Within transition-state theory on optB88-vdW//r2SCAN+rVV10, the reaction [C4H10O3P]* + Ru(dmbd)(CO)3 → [C4H10O3P]Ru(dmbd)(CO)2* + CO (Ru(dmbd)(CO)3 = tricarbonyl(2,3-dimethylbutadiene)ruthenium) at a full inhibitor layer of butylphosphonic acid (bound by BuPO3H2 + OH* → PC4H10O3* + H2O; 3.4 per nm²), less one molecule per cell, on amorphous SiO2 with 4.1 OH per nm² (1.45 nm² cell, gas at 10 Pa) (remark: not checked against measurements; a higher saddle may lie on the way; an unconfirmed saddle; one patch of a glass that a learned potential made; the reference layer relaxed to a lower form; the slab has a lower form; with estimated vibrations) is found to have an activation energy of the reaction from the adsorbed state, from the local Arrhenius slope at 250 °C of 1.78 eV, a log10 of the rate constant from the adsorbed state in s⁻¹ at 250 °C of -3.5, a log10 of the reverse rate constant in s⁻¹ at 250 °C of 10.5 and a lg of the reactive collision probability at the surface at 250 °C of -12.1.

Within transition-state theory on rev-vdW-DF2//r2SCAN+rVV10, the reaction Hf(NMe2)4 → C8H23HfN4* + H* (by C-H scission; Hf(NMe2)4 = tetrakis(dimethylamido)hafnium) at a full inhibitor layer of benzenethiol (bound by PhSH → C6H5* + S* + ½ H2; 2.0 per nm²), less one molecule per cell, on bare W(110) (1.48 nm² cell, gas at 10 Pa) (remark: not checked against measurements; with estimated vibrations) is found to have an activation energy of the reaction from the adsorbed state, from the local Arrhenius slope at 250 °C of 0.50 eV, a log10 of the rate constant from the adsorbed state in s⁻¹ at 250 °C of 8.2, a log10 of the reverse rate constant in s⁻¹ at 250 °C of 3.0 and a lg of the reactive collision probability at the surface at 250 °C of -1.9.

Within transition-state theory on HSE06-D3(BJ)//r2SCAN+rVV10, the reaction O-H* + HfCl4 → O-HfCl3* + HCl at a full inhibitor layer of trimethoxy(phenyl)silane (bound by SiPh(OMe)3 + H* → SiC8H11O2* + CH4O; 2.5 per nm²), less one molecule per cell, on amorphous HfO2 with 6.7 OH/nm² (lateral cell area 1.19 nm², under 10 Pa of gas) (remark: not checked against measurements; one patch of a glass that a learned potential made; the reference layer relaxed to a lower form; with estimated vibrations) is found to have an activation energy of the reaction from the adsorbed state, from the local Arrhenius slope at 250 °C of 1.76 eV, a log10 of the rate constant from the adsorbed state in s⁻¹ at 250 °C of -3.8, a log10 of the reverse rate constant in s⁻¹ at 250 °C of 1.1, a kB T² d ln k_des/dT for the gaseous product at 250 °C of 0.35 eV, a 250 °C desorption rate constant of the gaseous product, as log10(k/s⁻¹) of 10.9 and a lg of the reactive collision probability at the surface at 250 °C of 0.0.

The reaction O-H* + SiMe3(NMe2) → O-SiMe3* + HNMe2 (SiMe3(NMe2) = (dimethylamino)trimethylsilane) on OH- and H-passivated Si(100)-(2×1) with one of each on every dimer and the OH groups lined up on a single side of the row (lateral cell area 1.18 nm², under 10 Pa of gas) was studied in transition-state theory on rev-vdW-DF2//r2SCAN+rVV10 (remark: this method missed its lab check on sticking probabilities), where its activation energy of the reaction from the adsorbed state, from the local Arrhenius slope at 250 °C equals 0.63 eV, its log10 of the rate constant from the adsorbed state in s⁻¹ at 250 °C equals 5.3, its log10 of the reverse rate constant in s⁻¹ at 250 °C equals 0.1 and its lg of the reactive collision probability at the surface at 250 °C equals -5.6.

Within transition-state theory on HSE06-D3(BJ)//r2SCAN+rVV10, the reaction O-H* + MoO2Cl2 → O-MoO2Cl* + HCl at a full inhibitor layer of acetic acid (bound by AcOH + OH* → C2H3O2* + H2O; 3.4 per nm²) on amorphous WO3 with 4.1 OH/nm² (model of the native oxide on W) (lateral cell area 1.46 nm², under 10 Pa of gas) (remark: not checked against measurements; an unconfirmed saddle; one patch of a glass that a learned potential made; with estimated vibrations) is found to have an activation energy of the reaction from the adsorbed state, from the local Arrhenius slope at 400 °C of 1.69 eV, a log10 of the rate constant from the adsorbed state in s⁻¹ at 400 °C of 0.6, a log10 of the reverse rate constant in s⁻¹ at 400 °C of 7.8 and a lg of the reactive collision probability at the surface at 400 °C of -10.0.

The reaction HfCl4 → HfCl3* + Cl* at a full inhibitor layer of benzenethiol (bound by PhSH → C6H5* + S* + ½ H2; 1.9 per nm²), less one molecule per cell, on bare Ru(0001) (1.57 nm² cell, gas at 10 Pa) was studied in transition-state theory on r2SCAN+rVV10 (remark: not checked against measurements; with estimated vibrations), where its activation energy of the reaction from the adsorbed state, from the local Arrhenius slope at 250 °C equals 0.22 eV, its log10 A (s⁻¹), reaction from the adsorbed state, 250 °C equals 13.1, its log10 of the rate constant from the adsorbed state in s⁻¹ at 250 °C equals 11.0, its log10 of the reverse rate constant in s⁻¹ at 250 °C equals 9.0 and its log10 of the forward rate per site in s⁻¹ at 250 °C, ignoring the reverse reaction equals 4.1.

Within transition-state theory on rev-vdW-DF2//r2SCAN+rVV10, the reaction WOCl4 → WOCl3* + Cl* on bare TiN(100) (1.16 nm² cell, gas at 10 Pa) (remark: this method missed its lab check on sticking probabilities) is found to have an activation energy of the reaction from the adsorbed state, from the local Arrhenius slope at 250 °C of 0.72 eV, a log10 of the rate constant from the adsorbed state in s⁻¹ at 250 °C of 5.8, a log10 of the reverse rate constant in s⁻¹ at 250 °C of 5.6 and a log10 of the forward rate per site in s⁻¹ at 250 °C, ignoring the reverse reaction of 4.1.

The reaction Mo(C6H6)2 → C12H11Mo* + H* (by C-H scission) at a full inhibitor layer of butanethiol (bound by BuSH → C4H9S* + ½ H2; 5.9 per nm²) on clean (110) facet of Mo (lateral cell area 1.54 nm², under 10 Pa of gas) was studied in transition-state theory on optB88-vdW//r2SCAN+rVV10 (remark: not checked against measurements; from a constrained structure, not a true saddle; the inhibitors move aside, over an unknown barrier; with estimated vibrations), where its activation energy of the reaction from the adsorbed state, from the local Arrhenius slope at 250 °C equals 6.70 eV and its log10 of the rate constant from the adsorbed state in s⁻¹ at 250 °C equals -52.8.